{"compound": "Y3ScAg2 (110)", "space_group": "P4/mmm", "system": "10.0-Å-thick slab", "method": "LDA", "work function [eV]": 3.4}
{"compound": "RuRh2NiAl4 (110)", "space_group": "P4mm", "system": "10.5-Å-thick slab", "method": "PBEsol", "work function [eV]": 4.9}